r²SCAN+rVV10 predicts that layered hexagonal (held flat) AlN with Mg on 12.5% of the cation sites and Hf on 12.5% of the cation sites, with the dopants filling adjacent basal planes in turn (no external stress, supercell composition Al36Mg6Hf6N48) has an effective coordination number of Mg of 4.4, a mean bond length of Mg of 2.006 Å, an effective coordination number of Al of 4.8, a mean bond length of Al of 1.988 Å, an effective coordination number of Hf of 4.6 and a mean bond length of Hf of 2.036 Å.
r²SCAN+rVV10 predicts that vacancy-compensated Mg-doped ZrO2 in the antipolar Pbca structure, 6.25% Mg on cation sites, 3.12% V_O on O sites (lattice-matched to the polar phase's (001) plane under -2% biaxial strain, own minimum-energy orientation, cation disorder from a single Zr30Mg2O62 SQS) has an effective coordination number of Mg of 5.7, a mean bond length of Mg of 2.121 Å, an effective coordination number of Zr of 6.6, a mean bond length of Zr of 2.139 Å, an effective coordination number of O of 3.4 and a mean bond length of O of 2.138 Å.